crystal; case; theory; remark; result
alpha-AlF3 (01-12), 6-fold coordinated site; "ligand transfer F* + SiCl4 → Cl* + SiFCl3, which hands Cl to a top Al atom (originally bonded to 6 F; already with 1 Cl in place of as many F), 1.92 nm² supercell"; RPBE//r2SCAN+rVV10; "r2SCAN+rVV10 missed its lab check on barriers; the product has a lower form"; overall energy barrier, desorption included (largest energy rise from any state to any later state) 2.46 eV
clean (10-10) facet of GaN; "etch step *NH2 + *NH → *N + NH3(g) (NH3 forming from NH2 and a neighbouring NH; once the site has reacted with 3 HCl), cell area 0.99 nm²"; HSE06-D3(BJ)//r2SCAN+rVV10; "not checked against measurements; a better way to the gas may need less; the initial surface may have a lower form"; overall activation energy (maximum energy rise from any state to any later state, desorption included) 4.23 eV
β-Si3N4(0001), surface coverage 6.0 NH2 nm⁻² and 6.0 NH nm⁻²; reaction N-H* + Sn(NMe2)4 → N-Sn(NMe2)3* + HNMe2 (first ligand exchange), 1.50 nm² supercell; rev-vdW-DF2//r2SCAN+rVV10; "r2SCAN+rVV10 missed its lab check on barriers; a higher saddle may lie on the way; includes a rearrangement after desorption"; overall activation energy, largest rise from any state to a later one, with desorption included 1.05 eV
outward diffusive transport of hydrogen at the stepped (321)-oriented Mo surface; 1.8 H atoms/nm², from the lowest-energy site at a depth of 2.15–4.3 Å to the lowest-energy site within 2.15 Å below the surface; rev-vdW-DF2; -; "overall activation energy (no ZPE) 0.24 eV; ΔE_ZPE (transition state minus initial state) -0.04 eV; pre-exponential factor at 300 °C 1.1e+13 s⁻¹"
chlorinated (-111) surface of monoclinic HfO2, with 2.3 terminal and 6.9 bridging Cl per nm²; etch step *HfCl2 + *O + HF(g) + HF(g) → *HfCl2-F + *O-H + HF(g) (HF splitting its H-F bond over HfCl2 and O, with a second HF as the proton's relay), at a site where one Hf atom starts bonded to O at 1.98, O at 2.03, O at 2.06, O at 2.17, O at 2.31, Cl at 2.42, Cl at 2.73 Å, 1.31 nm² cell; rev-vdW-DF2//r2SCAN+rVV10; "not checked against measurements; a better way to the gas may need less; a higher saddle may lie on the way; includes the strain of a crowded layer"; overall energy barrier, desorption included (largest energy rise from any state to any later state) 1.41 eV
α-cristobalite SiO2(101) with 4.9 single silanols per nm²; "reaction O-Hf(NEtMe)3* + H → O-Hf(NEtMe)2(NMeCHMe)* + H2 (hydrogen abstraction by a radical; following O-H* + Hf(NEtMe)4 → O-Hf(NEtMe)3* + HNEtMe; the grafted Hf is bonded to one O and one OH of the surface), 1.63 nm² cell"; HSE06-D3(BJ)//r2SCAN+rVV10; "not checked against measurements; no saddle was found"; overall activation energy, largest rise from any state to a later one, with desorption included 0.07 eV
Cl-covered Nb(110) (3.3 Cl atoms per nm² on the terrace); etch step *NbOCl + *Cl → NbOCl2(g) (the Nb is an adatom, and takes Cl from the terrace), 1.23 nm² supercell; rev-vdW-DF2//r2SCAN+rVV10; "not checked against measurements; the open-shell product is less sure"; overall energy barrier, desorption included (largest energy rise from any state to any later state) 5.33 eV
Cl-covered Cu(100) (1.0 Cl atoms per nm² on the terrace); etch step *CuCl + *Cl → CuCl2(g) (the Cu is an adatom, and takes Cl from the terrace), 1.01 nm² supercell; r2SCAN+rVV10; "not checked against measurements; a higher saddle may lie on the way; the open-shell product is less sure"; overall energy barrier, desorption included (largest energy rise from any state to any later state) 3.84 eV